DFT results

the second transition state in the aqueous oxidation of the Ga-As bond of GaCl2(H2O)-AsH2 (a cluster model of GaAs) by H2O2, 3 further explicit waters, etchant at 1 mol/L, multistep oxidation; at this point: Ga-As breaks / ωB97M-V/SMD//B3LYP-D4 / WBI(Ga–As_leaving): 0.28